Computed values

(0001) face of beta-Si$_3$N$_4$ carrying 6.0 OH sites and 6.0 NH sites per nm², band of the bend of OH bonded to Si (mixed with the antisymmetric Si-N stretch of NH bonded to two Si; Si-O stretch of OH bonded to Si; 9 modes per cell), 1.5 nm² surface cell by r2SCAN+rVV10 (remark: not checked against measurements) => infrared intensity (per cell, field normal to the surface) 250 km/mol
silicon dangling bond back-bonded to three nitrogen atoms near the interface of Si$_3$N$_4$ with the (1$\bar{1}$00) surface of GaN, 5.0 Å into the amorphous Si3N4 from interface 2, Fermi level at the VBM of GaN, against H2 molecules by HISS (remark: one site in one model; not checked against measurements) => formation energy from the H-passivated site (charge +1) -2.26 eV, formation energy from the H-passivated site (charge 0) 1.61 eV, formation energy from the H-passivated site (charge -1) 5.43 eV
H$_2$(ads) → 2 H(ads) on the Rh(111) surface with a preadsorbed Me-amd coverage of 2.5 nm⁻², 1.57 nm² cell, Me-amd: N,N'-dimethylacetamidinate by rev-vdW-DF2 (remark: not checked against measurements; it may split as it lands) => reaction energy (each species adsorbed separately) -0.66 eV
a-InZnO (In:Zn = 1:2), O atom (bonded to 2 In and 2 Zn; 3.71 Å from the defect) at interstitial H (charge -1; as a hydroxyl; nearest metals Zn at 2.4 Å, Zn at 2.5 Å, In at 2.9 Å, Zn at 3.0 Å and In at 3.1 Å) by HSE06 on r2SCAN geometries (remark: such values missed their lab check; a learned potential made the glass; it may ionize in a larger cell; metals trap two of the electrons, and in HSE06 such forms are almost never as stable as charge +1; includes a lasting rearrangement of the glass; the sign means little, as η is near 1) => quadrupole coupling C_Q of ¹⁷O 1.97 MHz
TS2 for aqueous cleavage of the Ge-Ge bond of GeH(GeH$_3$)(OH)-GeH$_3$ (germanium cluster model) by NH$_2$O⁻, 3 further explicit waters, etchant at 1 mol/L, associative path; at this point: Ge-Ge breaks by B3LYP-D4/C-PCM (remark: the vibrations don't confirm a saddle) => Ge-Ge distance (bond to the leaving group) 3.632 Å, magnitude of the imaginary frequency 28 cm-1
ordered Hf$_{0.5}$Zr$_{0.5}$O$_2$ (Pc), lanthanum dopant on a hafnium site paired with an aluminum dopant on a hafnium site (LaHf–AlHf), polar orthorhombic phase, Hf and Zr in alternate (001) planes, charge -1, spin 1/2, about C1 symmetry, nucleus: Hf with 7 O at 2.08 to 2.20 Å, 3.55 Å from the atom with the most spin by DD-PBE0 on HSE06 geometries (remark: this charge is never the stable one) => net spin on the atom (in its Voronoi cell) -0.002 electrons
Ni(CO)$_4$ on δ-Ni$_2$Si(100) in the b < a < c setting, Ni-terminated, precovered with Si (13.4 nm⁻²), supercell area of 1.05 nm² by optB88-vdW//rev-vdW-DF2 (remark: the same calculation in rev-vdW-DF2 missed its lab check on clean surfaces; the surface itself rearranges) => adsorption energy (negative if bound) -1.13 eV
clean cubic TaN(100) in a distorted geometry, surface Ta atom (bonded to 5 N, and to C of the adsorbate; 0.5 Å below the adsorbate-free surface's top heavy atom; one of 4 alike) beside intact adsorbed MgCp2, at a coverage of 0.65/nm² by PBEsol ΔSCF on r2SCAN+rVV10 geometries (remark: its lab check passed, but had no case like this; the thin slab distorts; the surface is metastable, as it has a lower form; partly dissociated, with a bond stretched by over 18%; the slab is probably too thin, so it may be 0.4 eV off; its calibration, in a metal, may not carry over) => core-level Ta 4f7/2 binding energy (from the Fermi level, calibrated to one measured line) 23.54 eV
Hf(NH$_3$)I$_2$* → HfI$_2$* + NH$_3$* on Hf/N-terminated HfN(100) by harmonic transition-state theory on optB88-vdW//rev-vdW-DF2 (remark: the same calculation in rev-vdW-DF2 missed its lab check on barriers) => log10 of the forward rate constant in s⁻¹ (200 °C) 6.5, log10 of the forward rate constant in s⁻¹ (300 °C) 7.6, log10 of the forward rate constant in s⁻¹ (400 °C) 8.4, log10 of the backward rate constant in s⁻¹ (300 °C, per site at unit coverages) 5.9
CdTe (cadmium(II) telluride), phosphorus dopant on a tellurium site paired with an arsenic dopant on a tellurium site (PTe–AsTe), charge +1, Cs symmetry, local vibrational mode: the 2nd highest of 4 by HSE06 at r2SCAN's lattice => harmonic wavenumber (64-site cell, one k-point) 292 cm-1
first transition state in the aqueous cleavage of the Si-N bond of Si(NH2)2-NH in the ring Si(NH2)2NH(SiH2NH)3 (a cluster model of silicon nitride) by acid hydrolysis with H3O⁺, 3 further explicit waters, etchant at 1 mol/L, associative path; at this point: Si-O forms by ωB97M-V/SMD//B3LYP-D4 => Si-N Wiberg bond order (bond to the leaving group) 0.80, intrinsic atomic orbital charge on the central Si 1.73 e, intrinsic atomic orbital charge on the leaving N -1.18 e, Si-O Wiberg bond order (forming bond) 0.21
reaction H2* → 2 H* on Si-terminated IrSi(011) (axes b < a < c) precovered with 15.3 Si per nm², supercell area of 1.57 nm² by harmonic transition-state theory on r2SCAN+rVV10//rev-vdW-DF2 (remark: the same calculation in rev-vdW-DF2 missed its lab check on clean surfaces' barriers; the layer is metastable) => log10 of the reaction probability per collision from the gas (300 °C) -6.3
Ta$_2$N (tantalum heminitride) (P$\bar{3}$1m), beryllium dopant on a nitrogen site (BeN), most stable of the symmetry-inequivalent sites, chemical-potential limits from the pure elements or the onset of spontaneous vacancies, other compounds neglected by RPBE on r2SCAN geometries (remark: not checked against measurements) => solution energy (Ta-rich, Be from bulk Be) 0.80 eV, solution energy (N-rich, Be from bulk Be) 3.16 eV
a-GaZnO (Ga:Zn = 5:1), Ga atom (bonded to 6 O; 3.56 Å from the defect) at interstitial H (charge -1; as H on metal; nearest metals Zn at 1.7 Å, Ga at 1.7 Å, Zn at 2.5 Å, Ga at 2.9 Å and Ga at 3.1 Å) by HSE06 on r2SCAN geometries (remark: such values missed their lab check; a learned potential made the glass; usually not the lowest form at this charge) => quadrupole coupling C_Q of ⁷¹Ga 21.6 MHz
gas-phase ligand exchange between RuF₅ and Al(CH₃)₂Cl to form RuClF₄ and Al(CH₃)₂F by ωB97X-D3(BJ) => Ru-Cl distance (new bond in the first product) 2.14 Å, Ru-Cl Mayer bond order (new bond in the first product) 1.23, Hirshfeld charge on the Ru in the first product 0.91 e, Al-F distance (new bond in the second product) 1.67 Å, Al-F Mayer bond order (new bond in the second product) 1.06, Hirshfeld charge on the Al in the second product 0.65 e
reaction Rh(CH2CHCH2)(CO)2* → Rh(CH2CHCH)(CO)2* + H* on Si-terminated MnP-type RhSi(011) (axes b < a < c) precovered with 3.8 N(CH3)2 per nm², supercell area of 1.58 nm² by rev-vdW-DF2 => C-H distance in the transition state (breaking bond) 1.44 Å, magnitude of the transition state's imaginary frequency (rigid slab) 1202 cm-1, net Bader charge on the adsorbate in the transition state -1.40 e, zero-point correction to the forward barrier -0.24 eV
GaN (gallium mononitride), hydrogen at an interstitial site paired with a fluorine dopant on a nitrogen site ($\mathrm{H_{i}}$–$\mathrm{F_{N}}$), overall spin moment 0 μB when the defect charge is +3, 1 μB when it is +2 by HISS (remark: one charge is never the lowest (negative U); the pair isn't bound at some charges; this method missed its lab check) => transition level above valence band (+3/+2) 3.07 eV, transition level below conduction band (+3/+2) 0.99 eV
first intermediate in the aqueous cleavage of the Si-As bond of SiF3-AsH2 (a cluster model of arsenic-doped silicon) by F⁻, 3 further explicit waters, etchant at 1 mol/L, associative path; at this point: adduct by B3LYP-D4/C-PCM => Si-As distance (bond to the leaving group) 2.377 Å
surface reaction AlI(a) → Al(a) + I(a) over Al/Rh-terminated RhAl(110) precovered by P at 7.9 per nm², supercell area of 1.01 nm² by harmonic transition-state theory on optB88-vdW//rev-vdW-DF2 (remark: the same calculation in rev-vdW-DF2 missed its lab check on clean surfaces' barriers; the layer has a lower arrangement that the search missed; the surface itself rearranges; counts from the reactant's rearranged layer; the search may have missed a lower arrangement of the layer) => log10 of the reaction probability per collision from the gas (300 °C) 0.0
Ru_5/m-HfO$_2$($\bar{1}$11) with 2.3 terminal OH/nm² and 2.3 bridging OH/nm², no reaction with the surface by DFT (PBEsol) (remark: the same calculation in r2SCAN+rVV10 missed its lab check; rests on an intact structure that is metastable against reacting with the surface; the flat form isn't level) => energy of the heaped or upright form less the flat-lying form -0.82 eV
reaction Ru(acac)2(CO)2* + H* → Ru(acac)(CO)2* + Hacac* on Al-terminated RuAl(100), Hacac: acetylacetone (enol), acac: acetylacetonate by RPBE//rev-vdW-DF2 (remark: this method puts whole depositions too far uphill) => reaction energy (each species adsorbed separately) -1.52 eV
reaction Ru(cymene)(chd)* → Ru(cymene)* + chd* on Ru(0001) precovered with 5.7 NH per nm², 1.59 nm² cell, chd: 1,3-cyclohexadiene, cymene: p-cymene by RPBE//rev-vdW-DF2 (remark: the barrier may be too high, as the path starts above the reactants' lowest state) => energy of the transition state relative to the gas-phase reactant 3.85 eV
an extra Zr atom in amorphous Ta40W35Si25, relaxed from the largest voids, mean over sites by DFT (r2SCAN) (remark: this method missed its lab check; a learned potential made the glass; some hops don't start from their lowest state; other atoms move most in some hops; the glass settled further at some sites; single hops understate the barrier to diffusion) => barrier of the easiest single hop 1.97 eV, solution energy at the easiest hop's saddle (against bulk Zr) 3.32 eV
isolated W adatom on W(110) with 0.25 ML of Cr substituted into the surface layer by DFT (PBEsol) (remark: the added element's arrangement is assumed) => distance to the nearest Cr atom (at its lowest site) 2.25 Å, height above the clean surface's outermost atom (at its lowest site) 1.67 Å, Bader charge (at its lowest site) -0.20 e, magnitude of its Hirshfeld spin moment (at its lowest site) 0.00 μB